* Pd4La2Ge3As(1 0 4) surface (P4mm, no. 99): r2SCAN surface energy 1.00 J/m²
* CdAlBiTe (R3m), (10-14) surface: r2SCAN surface energy 0.48 J/m²
* AlCo6Si(1 0 1) surface (P4/mmm, no. 123): r2SCAN surface energy 2.46 J/m²
* Fe8Co2Ga (C2/m), (111) surface: r2SCAN surface energy 2.47 J/m²